When hafnium germanate (P-4m2, tetragonal) is calculated with SCAN (remark: doubtful), the reciprocal of the direction-averaged inverse hole effective mass is 1.605 m₀.